Computed values

compound, symmetry, case, functional, remark, result, lab value
GaBAl2As2Sb2, Cm, -, PET-OMat-S (machine-learned potential), -, shear modulus (Hill average) 38.29 GPa; Young's modulus (Hill average) 95.34 GPa; highest zone-centre vibration of the computed cell 554.6 cm⁻¹; energy of mixing from GaAlAsSb and BAlAsSb in the Cm structure -27.19 meV/atom, -
trigonal intermetallic CoNiCu, P3m1, "(112̄0) surface, 3.7 Å slab", PET-OMat-S (machine-learned potential), -, surface energy 2.2 J/m2, -
beta-tin-type InSb, -, "(100) surface, 5.8 Å slab", r2SCAN+SOC, -, work function 4.5 eV, "InSb (F-43m): work function = 4.77 eV (300 K, photoelectric emission)"
rhombohedral platinum cobalt silicide (PtCoSi₄), R3̄m, "(112̄0) surface, 7.7 Å slab", PBEsol, -, theoretical band gap 0.0 eV, -
orthorhombic thallium strontium iodide (TlSrI₃), Cmcm, -, GLLB-SC, -, mean electron effective mass 0.55 m_e, -
tetragonal ordered Si₀.₅Ge₀.₅C, P4̄m2, "(100) surface, hydrogen-terminated film, 4.7 Å thick", LDA, -, electron affinity 2.4 eV, -
brookite (TiO₂), -, "(010) surface, 9.3 Å slab", PBEsol, -, ionization energy 7.9 eV, TiO2 (phase not stated): ionisation energy = 7.3 eV
trigonal iridium silicide (Ir₂Si₃), P3̄m1, "Ge dopant on a Si site (GeSi) (6-fold site), on 1 of 18 sublattice sites", PBE, -, density of states within about 0.4 eV of the Fermi level 0.250 states/eV per atom, -
orthorhombic intermetallic MgYRu, Cmcm, "(010) surface, 13.6 Å slab", PET-OMAD-S (machine-learned potential), -, surface energy 1.2 J/m2, -
orthorhombic hafnium platinum silicide (HfPtSi₂), Pmn2₁, "(100) surface, 8.2 Å slab", PET-OMAD-S (machine-learned potential), -, surface energy 1.4 J/m2, -
trigonal calcium zinc antimonide (CaZn₂Sb₂), P3̄m1, "S dopant on a Sb site (SSb), on 1 of 12 sublattice sites", MACE-MPA-0 (machine-learned potential), -, substitution energy -1.1 eV, -
orthorhombic ordered Hf₀.₅Zr₀.₅Si, Pmc2₁, "(010) surface, 5.2 Å slab", PBE, -, work function 4.1 eV, -
monoclinic lead tin selenide (Pb₅SnSe₆), C2/m, "(010) surface, 12.9 Å slab", PBE+rVV10L, -, ionization energy 4.3 eV, -
monoclinic intermetallic FeCo₂Pt, C2/m, "(010) surface, 5.2 Å slab", LDA, -, mean distance to the nearest neighbour 2.374 Å; distance between the film's outermost nuclei 3.825 Å; shortest distance between two atoms 2.312 Å, -
trigonal nickel silicide (NiSi₂), P3̄m1, "(0001) surface, 10.6 Å slab", SevenNet-l3i5 (machine-learned potential), -, surface energy 1.1 J/m2, -
monoclinic GeSi₂N₄, Pm, -, PBEsol, -, theoretical widest gap near the Fermi level 3.634 eV; theoretical gap between filled and empty levels 3.634 eV, -
tetragonal lanthanum iridium phosphide (LaIrP), I4₁md, "(110) surface, 5.8 Å slab", r2SCAN, -, density of states within about 0.2 eV of the Fermi level 0.425 states/eV per atom, -
cubic rubidium magnesium hydride (RbMgH₃), Pm3̄m, -, r2SCAN, -, theoretical band gap 3.0 eV, -
cubic intermetallic TiNbCo₄, F4̄3m, "neutral antisite Ti on the Co sublattice (TiCo), 24-atom cell, μi = μi(pure element)", PET-OMat-S (machine-learned potential), -, formation energy 0.0 eV, -
hexagonal MoP, -, "(112̄0) surface, 11.3 Å slab", PBE, -, mean distance to the nearest neighbour 2.428 Å; distance between the film's outermost nuclei 10.01 Å; shortest distance between two atoms 2.376 Å, -
trigonal PbSi₅Ge₆, P3m1, "Ga dopant on a Si site (GaSi) (site 3 of 5), Ga doping level: 20%", r2SCAN, -, density of states within about 0.4 eV of the Fermi level 0.145 states/eV per atom, -
monoclinic ordered In₀.₅Ga₀.₅AlO₃, Cm, -, PW91, -, theoretical band gap 2.2 eV, -
monoclinic ordered Sn₀.₂Ge₀.₈Se₀.₄Te₀.₆, Cm, "(010) surface, 6.2 Å slab", PBEsol, -, ionization energy 4.7 eV, -
Cd3Hg2Se5, I-4m2, -, PET-OMAD-S (machine-learned potential), -, formation energy -0.4 eV/atom, -
tetragonal ordered Ba₀.₅Sr₀.₅HfO₃, P4/mmm, -, LAK, doubtful: it includes the strain energy of another functional's geometry, formation energy -3.8 eV/atom, -
2H-MoSe2, P63/mmc, "neutral Se interstitial, 24-atom cell", rev-vdW-DF2, -, largest shift of a host atom 0.321 Å, -
hexagonal Ti₃SeS₂, P6̄m2, -, revPBE, -, density of states within about 0.4 eV of the Fermi level 0.367 states/eV per atom, -
Li16Nb2N8O, R-3, "Pb substituting for Li (next to 5 Li and 4 N), 1 in 16", PBE, -, substitution energy 3.5 eV, -
MoN, P3m1, "neutral Mo vacancy, 36-atom cell", r2SCAN, -, density of states within about 0.4 eV of the Fermi level 0.442 states/eV per atom, -
orthorhombic scandium niobium vanadium boride (ScNb₂VB₄), Amm2, "Ta dopant on a vanadium site (Ta(V)), on 1 of 4 sublattice sites", PBE, -, lattice constant a 6.240 Å; lattice constant b 3.321 Å; lattice constant c 8.761 Å; mean distance from the doped site to its 6 nearest neighbours 2.418 Å; change in volume per atom 1.248 %, -
triclinic ordered GaSe₀.₆₂₅S₀.₃₇₅, P1, "Br dopant on a S site (BrS) (site 2 of 3), on 1 of 6 sublattice sites", MS2, doubtful: it includes the strain energy of another functional's geometry, substitution energy 1.4 eV, -
trigonal intermetallic CoNiCu₂Al₆, P3m1, "Au dopant on a Cu site (AuCu) (next to 8 Al and 3 Co), on 1 of 6 sublattice sites", PBEsol, -, substitution energy -0.2 eV, -